According to HSE06, Cs2MgBr2Cl2 (space group I4/mmm) has a formation energy from the elements of -2.00 eV/atom.

According to r2SCAN+D3(BJ), C4OS5 (space group Pc) (4 GPa) has a conduction-band effective mass of 1.50 m_e.

At the PBEsol level, Y4AuZn (space group P4/mmm) shows a formation energy from the elements of -0.38 eV/atom.

According to r2SCAN, Nb3Cr2Mo4 (space group P-3m1) (on the lattice of Nb3W2Mo4) has a second-order elastic constant C44 of 97.49 GPa, a polycrystalline Poisson's ratio ν (Hill average) of 0.320, a polycrystalline longitudinal sound velocity of 5.672 km/s, a transverse elastic wave velocity in the polycrystal of 2.916 km/s and a θ_D from the mean sound velocity of 383.1 K.

At the PBEsol level, Cr2Co3Ir3 (space group Fmmm) (+0.75% strain applied along the [100] axis) (remark: doubtful) shows a maximum first-shell Cr–neighbour separation r_max of 2.586 angstrom and a ⟨ε_⊥⟩ of -0.195 %.

At the rev-vdW-DF2 level, Y4O4IBr3 (space group I4mm) (in the Np4O4IBr3 lattice) shows a calculated smallest valence-to-conduction band gap at the same k-point of 3.845 eV.

According to SevenNet-l3i5 (machine-learned potential), Co5PdPt2 (space group R3m) has a lowest optical phonon frequency at Γ (imaginary shown as negative) of 31.74 cm-1.

At the LDA level, Co3Ge2S2 (space group R-3m) (+4.5% [0001]/[1-100] shear strain) shows an electronic density of states near the Fermi level (within about 0.2 eV) of 0.621 states/eV per atom, a spin polarization ratio near the Fermi energy of 13.18 %, a largest on-site spin moment of 0.151 μ_B, a strain energy per atom of 6.543 meV/atom and a tangential stress of 3.638 GPa.

According to HISS+SOC, C12H12O4 (space group C2/m) (4.5 GPa) (remark: doubtful) has a harmonic mean of the directional hole effective masses of 1.373 m_e.

According to PBEsol, NaPdTl2F6 (space group I4/mmm) has a volume of 15.6 Å³/atom.

According to HSE06, Pb2Mg3S4Se (space group R3m) has a calculated energy band gap of 1.50 eV.

At the r2SCAN+rVV10 level, LiAg4 (space group Immm) shows a formation energy from the elements of -0.06 eV/atom.

According to PET-OMat-S (machine-learned potential), Zr7Mn2 (space group C2/m) has a formation energy from the elements of -0.03 eV/atom.

According to LDA, CoPd2 (space group Immm) (spins up-down-up-down) has an electronic density of states near the Fermi level (within about 0.4 eV) of 1.386 states/eV per atom and a largest on-site spin moment of 2.000 μ_B.

At the r2SCAN level, Zn6Sn (space group R-3m) shows a ρ of 7.125 g/cm^3, an average nearest-neighbour interatomic distance of 2.608 angstrom, a cell length a of 4.198 angstrom, a cell parameter along the c axis of 23.40 angstrom and an avg. NN distance at the Zn site (14 neighbors) of 3.025 angstrom.

According to DSH, Li2TeCl6 (space group P-31m) (ε = +4.5% along [1-100], all other strain components zero) has a calculated energy band gap of 4.52 eV.